* In5Te6 (C2/m), -4.5% biaxial strain in the (010) plane, other dimensions held: LDA density of states within about 0.4 eV of the Fermi level 0.276 states/eV per atom
* Pb7Bi3O2 (I4/mmm): HSE03 computed band gap 0.0 eV
* CsZn2I5 (C2): AM05 volume 45 Å³ per atom
* Nb8Rh (I4/mmm): BEEF-vdW computed band gap 0.0 eV
* hexagonal Cd₁₅Pt (P-6m2): r²SCAN+SOC density of states within about 0.4 eV of the Fermi level 0.240 states/eV per atom
* orthorhombic GeSSe (Ima2): PBEsol+D3 mean electron effective mass 0.44 electron masses
* hexagonal CaAs (P6₃/mmc), hexagonal wurtzite as starting point: PBEsol formation energy -0.6 eV per atom
* Ir2SbAsS2 (P21): PBEsol hole mass (harmonic mean over directions) 0.475 m_e
* trigonal Mo₃NbSe₅Te₃ (P3m1): SCAN density of states within about 0.4 eV of the Fermi level 0.176 states/eV per atom, spin polarisation near the Fermi level -7.50 %, largest spin moment on one atom 0.640 μB
* orthorhombic C₃H₅N₃O₈ (Cmc2₁): rVV10 formation energy -0.3 eV per atom
* orthorhombic Sn₂V (Fddd): LDA (remark: doubtful: it includes the strain energy of another functional's geometry) formation energy -0.1 eV per atom
* rock-salt HgO (Fm-3m): HSE12s computed band gap 0.0 eV [measured: HgO (montroydite, Pnma): band gap 1.9 eV]